Computed values

individual Al adatom on Ir(111) at +1.5% (tensile) in-plane biaxial strain | DFT (PBEsol) (remark: not checked against measurements) | lowest-barrier direction's hop activation energy: 0.288 eV